Simulation summary

| Compound | Space group | System | Method | Remark | Result |
|---|---|---|---|---|---|
| zinc-blende indium monophosphide | - | nearest-neighbor Be_In–Se_P pair, charge 0, atom: Be with 3 P at 2.21 Å and 1 Se at 2.47 Å, part of the defect | r²SCAN | - | Bader charge of Be (ground state) 1.57 e |
| Ta4N5 | I4/m, No. 87 | Be hopping between interstitial positions | r²SCAN | - | Bader charge of Be (in the lowest state) 1.74 e; magnetic moment of Be (in the lowest state) 0 μB; relaxation volume (in the lowest state) 2.1 Å³; shortest Be-N distance (in the lowest state) 1.72 Å |
| wurtzite beryllium monoxide | - | nearest-neighbor Li_Be–V_O pair, charge -1, atom: Be with 3 O at 1.66 to 1.69 Å, 1.6 Å from the defect | r²SCAN | leaves out electrons in basins with no nucleus | Bader charge of Be (ground state) 1.37 e; change in the Bader charge of Be (from the perfect crystal) -0.35 e |
| WSi2 | I4/mmm | Be migration by the vacancy mechanism, on Si's site, paired with a vacancy of Si | r²SCAN | - | Bader charge of Be (in the lowest state) 1.49 e; magnetic moment of Be (in the lowest state) 0 μB; relaxation volume (in the lowest state) -4.7 Å³; shortest Be-Si distance (in the lowest state) 2.48 Å; shortest Be-W distance (in the lowest state) 2.61 Å |
| Mo3Al | Pm-3n | Be migration by the vacancy mechanism, starting from Be on Mo's site and a vacancy of Mo, whose lowest pair has Be moved to Al's site | r²SCAN | - | Bader charge of Be (at the transition state) 0.88 e; magnetic moment of Be (at the transition state) 0 μB; relaxation volume (at the transition state) -6.9 Å³; shortest Be-Mo distance (at the transition state) 2.38 Å |
| Ag | Fm-3m | Be on Ag's site | r²SCAN | - | Bader charge of Be 0.75 e; magnetic moment of Be 0 μB; relaxation volume -7.1 Å³; shortest Be-Ag distance 2.83 Å |
| Cu (copper) | Fm-3m, No. 225 | cleavage along a (100) plane doped with Be at Cu sites, 3.92 Be per nm² or 1 per 4 primitive cells of the plane, neutral cell, cut between atomic planes 1.79 Å apart, with Be in the crystal before cleaving | r²SCAN | - | Bader charge of Be 1.19 e; shortest Be-Cu distance 2.473 Å; expansion normal to the sheet -0.08 Å |
| WC | P-6m2 | Be on W's site | r²SCAN | - | Bader charge of Be 1.63 e; magnetic moment of Be 0 μB; relaxation volume -2.0 Å³; shortest Be-C distance 2.02 Å; shortest Be-W distance 2.50 Å |